Simulation summary

Compound  Case  Method  Remark  Result
(111) face of bare palladium  ordered monolayer of the thiol C4H10S (R-SH → RS* + ½ H2, R = butyl), 3.81 molecules per nm², 1 per cell  BEEF-vdW on rev-vdW-DF2 geometries  this kind of calculation missed its lab check; r2SCAN+rVV10's magnetism here may be an artefact; such changes were mostly too negative  work function change upon coating -1.41 eV
β-Si3N4(0001) with 6.0 NH2 and 6.0 NH per nm²  reaction N-Ta(NtBu)(NEt2)2* + N2H4 → N-Ta(NtBu)(NEt2)(NHNH2)* + HNEt2 (co-reactant's ligand exchange; following N-H* + Ta(NtBu)(NEt2)3 → N-Ta(NtBu)(NEt2)2* + HNEt2; the grafted Ta is bonded to one NH of the surface), 1.50 nm² cell  HSE06-D3(BJ)//r2SCAN+rVV10  -  energy of the slab's lowest unoccupied state relative to the vacuum level after reaction and removal of any gas-phase product -0.88 eV